First-principles data

| Compound | Symmetry | Functional | Electron effective mass m* [m_e] |
|---|---|---|---|
| triclinic C10H8N2O4S | P-1, no. 2 | r²SCAN+rVV10 | 9.10 |
| alpha-dicalcium silicate hydrate (Ca2SiO3(OH)2) | - | r2SCAN meta-GGA | 0.49 |
| tetragonal ordered NaGa0.5Al0.5S2 | I-4, no. 82 | r2SCAN meta-GGA | 0.34 |
| monoclinic cesium hexafluoroscandate (Cs3ScF6) | P21/c, no. 14 | r2SCAN meta-GGA | 0.49 |
| trigonal NaInNpCl6 | P-31c, no. 163 | r²SCAN+rVV10 | 26.00 |
| C6H5N2Cl | P-1 | r²SCAN+rVV10 | 14.00 |
| chalcopyrite MgSnSb2 | - | r²SCAN+rVV10 | 0.10 |
| RbNbF5 | C2/c | r2SCAN meta-GGA | 5.30 |